Calculated properties

- a-InGaZnO4 (cooling rate 3 K/ps), Ga atom (neighbours O at 1.84, 1.85, 1.89 and 2.03 Å; nearest metal Ga at 2.73 Å; 1.61 Å from the defect) at an O vacancy (charge +1; the missing O was bonded to 1 In, 1 Ga and 1 Zn; nearest metals Ga at 1.6 Å, Zn at 1.8 Å, In at 2.0 Å, Zn at 3.4 Å and In at 3.4 Å): DFT (r2SCAN) (remark: not checked against measurements; a learned potential made the glass; this method's Ga and In couplings were 30 to 70% too small in two measured radicals; the isotropic part lacks core polarization; this form is never the stable one in HSE06) isotropic hyperfine coupling a_iso of gallium-69 614 MHz, principal ⁶⁹Ga hyperfine coupling constant of smallest magnitude 593 MHz, principal value of A(⁶⁹Ga) with the second-largest magnitude 593 MHz, principal ⁶⁹Ga HFCC (largest in magnitude) 657 MHz